Calculated properties

Formula & System & Functional & Remark & Most stable charge state over the full Si bandgap [e] \\
\hline
a Si dangling bond (backed by three O) with added O near the interface of SiO2 on Si(001) & 3.1 Å into the amorphous SiO2 from interface 1 & HISS & one site in one model; shallow levels aren't counted; a lower structure may be missing; the defect moves or rebonds away from this site & -1 \\